Simulation summary

HISS predicts that a (10-11)-oriented surface of Ni2CuSn4 (R-3m) (10.7 Å film) has a theoretical band gap of 0.00 eV.
BEEF-vdW predicts that Pb substituting for Ag in a sheet of Ag2HfCl6 (1 in 8) has a work function of 4.21 eV.
r2SCAN+SOC predicts that tellurium-site chlorine (Cl_Te) (site 1 of 2) in Sc8Bi3AsTe4 (R-3m) (1 in 8) has a density of states within about 0.4 eV of the Fermi level of 0.547 states/eV per atom.
PBEsol predicts that CoRh3Ni4Cu6 (Pm) has a volume of 11.6 Å³/atom.
SevenNet-l3i5 (machine-learned potential) predicts that IrCoNiAl3 (Amm2) (remark: without LO-TO splitting) has a highest zone-center phonon frequency of 380 cm-1.
r2SCAN+rVV10 predicts that a neutral oxygen vacancy defect (Va_O) (site 1 of 4) in ZrVO4 (C2/m) (36-atom cell) has a net spin moment of the cell of 8 μB and a largest spin moment on one atom of 1.488 μB.
r2SCAN predicts that Ba4Ag4ZnCoO4Se4 (Cmmm) has a density of 6.843 g/cm³, a mean distance to the nearest neighbour of 2.539 Å, a lattice constant a of 5.959 Å, a lattice constant b of 20.30 Å, a lattice constant c of 5.959 Å and a mean distance from Co to its 4 nearest neighbours of 2.102 Å.
HSE06 gives Sr2SiS4 (Ama2) a lattice constant a of 9.793 Å, a lattice constant b of 10.23 Å and a lattice constant c of 7.111 Å.
r2SCAN+rVV10 predicts that Sr2In2O5 (C2/m) (remark: doubtful) has a hole mass (harmonic mean over directions) of 1.563 m_e.
r2SCAN gives a neutral selenium vacancy defect (Vac_Se) in YScSe2 (P-3m1) (36-atom cell, from the pure elements) a formation energy of 4.85 eV.
r2SCAN gives a (100)-oriented surface of Ca2ScCu9 (C2/m) (4.1 Å film) a surface energy of 1.12 J/m2.
r2SCAN predicts that O substituting for N (site 1 of 3) in Hf2Zr4CN5 (Pmmm) (1 in 20) has a density of states within about 0.4 eV of the Fermi level of 0.307 states/eV per atom.
r2SCAN predicts that a (11-20)-oriented surface of Cu6Al (R-3m) (5.2 Å film) has a surface energy of 1.63 J/m2.
HSEsol gives a (100)-oriented surface of HgZn4Te5 (I-4m2) (6.5 Å film) a theoretical smallest direct gap of 2.065 eV.
HSE06 gives the (100) surface of SrCa2Zn2 (I4/mmm) (9.8 Å film) a work function of 2.73 eV.
r2SCAN+SOC gives a neutral Sn vacancy (12-fold site) in LaRhSn5 (P4/mmm) (28-atom cell, from the pure elements) (remark: doubtful: it includes the strain energy of another functional's geometry) a formation energy of 0.11 eV.